First-principles data

Task: estimate the LAK + Landauer transport result for interstitial C at the Σ27 35.4° asymmetric GB (1 -4 1)/(-11 -4 5) in fcc Cu (65 sites prescreened with a machine-learned potential, this one at rank 59 from the most stable, 1.23 solute atoms per square nanometre) (remark: the same calculation in r2SCAN missed its lab check on pure metals' clean boundaries).
Answer: ΔγGB (specific resistance change from the clean GB) 0.158 fΩ m², specific resistance 0.329 fΩ m², mean electron reflectivity 27.1 % and Landauer conductance per unit area 0.8230 ×10¹⁵ S/m²

Q: What does PBEsol + Landauer transport give for F at the Σ3 [1-10] symmetric tilt grain boundary with (111) boundary plane in bcc Mo (interstitial solute, N/A = 2.91 nm⁻²) (remark: the same calculation in r2SCAN missed its lab check on pure metals' clean boundaries; may not be converged)?
A: The ΔγGB (specific resistance change from the clean GB) is 0.078 fΩ m², the specific resistance is 0.849 fΩ m², the mean electron reflectivity is 51.5 % and the Landauer conductance per unit area is 0.6069 ×10¹⁵ S/m².

Q: What does r²SCAN + Landauer transport give for the H interstitial solute at the 70° (10 -6 -4 1)/(8 -6 -2 -9) asymmetric GB in hcp-Ru (112 sites prescreened with a machine-learned potential, this one at rank 1 from the most stable, 0.99 solute atoms per square nanometre) (remark: this method missed its lab check on pure metals' clean boundaries)?
A: The ΔγGB (specific resistance change from the clean GB) is 0.009 fΩ m², the specific resistance is 0.769 fΩ m², the mean probability of electron backscattering into the (10 -6 -4 1) grain for incidence from that grain is 51.9 %, the mean probability of electron backscattering into the (8 -6 -2 -9) grain for incidence from that grain is 57.7 % and the Landauer conductance per unit area is 0.7129 ×10¹⁵ S/m².